Calculated properties

With DFT (r2SCAN), we obtain for Ir3La2Ge5 (Ibam, orthorhombic) a plasma frequency of 2.39 eV, a rms Fermi velocity of 3.50 ×10⁵ m/s, a resistivity times mean free path of 33.6 ×10⁻¹⁶ Ω m², a lowest plasma frequency of 2.25 eV, a highest plasma frequency of 2.57 eV and a resistivity times mean free path along best axis of 30.6 ×10⁻¹⁶ Ω m².

Calculations on Nb4TaTi3 (Immm, orthorhombic) with DFT (r2SCAN) yield a plasma frequency of 5.19 eV, a rms Fermi velocity of 3.68 ×10⁵ m/s, a resistivity times mean free path of 7.11 ×10⁻¹⁶ Ω m², a lowest plasma frequency of 4.13 eV, a highest plasma frequency of 5.68 eV and a resistivity times mean free path along best axis of 5.88 ×10⁻¹⁶ Ω m².

With DFT (r2SCAN), we obtain for AgRu2La6 (C2/m, monoclinic) a plasma frequency of 2.35 eV, a rms Fermi velocity of 2.86 ×10⁵ m/s, a resistivity times mean free path of 27.3 ×10⁻¹⁶ Ω m², a lowest plasma frequency of 2.11 eV, a highest plasma frequency of 2.68 eV and a resistivity times mean free path along best axis of 22.9 ×10⁻¹⁶ Ω m².

With DFT (r2SCAN), we obtain for Ir2BaB2 (Fddd, orthorhombic) a plasma frequency of 2.46 eV, a rms Fermi velocity of 4.03 ×10⁵ m/s, a resistivity times mean free path of 34.6 ×10⁻¹⁶ Ω m², a lowest plasma frequency of 2.32 eV, a highest plasma frequency of 2.55 eV and a resistivity times mean free path along best axis of 30.6 ×10⁻¹⁶ Ω m².

With DFT (r2SCAN), we obtain for GaMn3C (Pm-3m, cubic) a plasma frequency of 2.30 eV, a rms Fermi velocity of 2.39 ×10⁵ m/s and a resistivity times mean free path of 23.5 ×10⁻¹⁶ Ω m².

With DFT (r2SCAN), we obtain for Pd2CoSe4 (Imma, orthorhombic) a plasma frequency of 2.85 eV, a rms Fermi velocity of 3.83 ×10⁵ m/s, a resistivity times mean free path of 24.5 ×10⁻¹⁶ Ω m², a lowest plasma frequency of 2.67 eV, a highest plasma frequency of 3.08 eV and a resistivity times mean free path along best axis of 22.1 ×10⁻¹⁶ Ω m².

With r2SCAN+rVV10, we obtain for Au2Ca2Sb (Immm, orthorhombic) a plasma frequency of 4.65 eV, a rms Fermi velocity of 7.05 ×10⁵ m/s, a resistivity times mean free path of 18.0 ×10⁻¹⁶ Ω m², a lowest plasma frequency of 3.29 eV, a highest plasma frequency of 5.81 eV and a resistivity times mean free path along best axis of 13.0 ×10⁻¹⁶ Ω m².

Calculations on ScYCa2 (P4mm, tetragonal) with DFT (r2SCAN) yield a plasma frequency of 2.16 eV, a rms Fermi velocity of 2.57 ×10⁵ m/s, a resistivity times mean free path of 29.3 ×10⁻¹⁶ Ω m², a lowest plasma frequency of 1.40 eV, a highest plasma frequency of 2.45 eV and a resistivity times mean free path along best axis of 23.0 ×10⁻¹⁶ Ω m².

Calculations on IrRhW2 (Pmmm, orthorhombic) with DFT (r2SCAN) yield a plasma frequency of 6.93 eV, a rms Fermi velocity of 8.14 ×10⁵ m/s, a resistivity times mean free path of 8.74 ×10⁻¹⁶ Ω m², a lowest plasma frequency of 6.64 eV, a highest plasma frequency of 7.18 eV and a resistivity times mean free path along best axis of 7.94 ×10⁻¹⁶ Ω m².

With DFT (r2SCAN), we obtain for OsEu3O7 (Cmcm, orthorhombic) a plasma frequency of 0.57 eV, a rms Fermi velocity of 0.48 ×10⁵ m/s, a resistivity times mean free path of 95.5 ×10⁻¹⁶ Ω m², a lowest plasma frequency of 0.22 eV, a highest plasma frequency of 0.88 eV and a resistivity times mean free path along best axis of 46.5 ×10⁻¹⁶ Ω m².

With DFT (r2SCAN), we obtain for Rh2GeP (Pmc2_1, orthorhombic) a plasma frequency of 3.67 eV, a rms Fermi velocity of 6.96 ×10⁵ m/s, a resistivity times mean free path of 25.7 ×10⁻¹⁶ Ω m², a lowest plasma frequency of 2.79 eV, a highest plasma frequency of 4.84 eV and a resistivity times mean free path along best axis of 14.8 ×10⁻¹⁶ Ω m².

With DFT (r2SCAN), we obtain for AlCr4V5 (P4/mmm, tetragonal) a plasma frequency of 3.35 eV, a rms Fermi velocity of 2.63 ×10⁵ m/s, a resistivity times mean free path of 13.1 ×10⁻¹⁶ Ω m², a lowest plasma frequency of 1.05 eV, a highest plasma frequency of 4.03 eV and a resistivity times mean free path along best axis of 9.12 ×10⁻¹⁶ Ω m².

Calculations on TaMo2B4 (Immm) with DFT (r2SCAN) yield a plasma frequency of 5.93 eV, a rms Fermi velocity of 6.31 ×10⁵ m/s, a resistivity times mean free path of 9.46 ×10⁻¹⁶ Ω m², a lowest plasma frequency of 5.42 eV, a highest plasma frequency of 6.23 eV and a resistivity times mean free path along best axis of 8.59 ×10⁻¹⁶ Ω m².

With r2SCAN+rVV10, we obtain for Tl2U3S8 (C2/m) a plasma frequency of 0.32 eV, a rms Fermi velocity of 1.46 ×10⁵ m/s, a resistivity times mean free path of 774 ×10⁻¹⁶ Ω m², a lowest plasma frequency of 0.05 eV, a highest plasma frequency of 0.54 eV and a resistivity times mean free path along best axis of 277 ×10⁻¹⁶ Ω m².

With DFT (r2SCAN), we obtain for Rh3TiLa2As4 (P-4m2, tetragonal) a plasma frequency of 2.67 eV, a rms Fermi velocity of 4.32 ×10⁵ m/s, a resistivity times mean free path of 36.5 ×10⁻¹⁶ Ω m², a lowest plasma frequency of 0.69 eV, a highest plasma frequency of 3.23 eV and a resistivity times mean free path along best axis of 25.8 ×10⁻¹⁶ Ω m².

With DFT (r2SCAN), we obtain for Fe4ErGe2 (P4_2/mnm, tetragonal) a plasma frequency of 3.35 eV, a rms Fermi velocity of 3.63 ×10⁵ m/s, a resistivity times mean free path of 18.9 ×10⁻¹⁶ Ω m², a lowest plasma frequency of 3.10 eV, a highest plasma frequency of 3.81 eV and a resistivity times mean free path along best axis of 16.0 ×10⁻¹⁶ Ω m².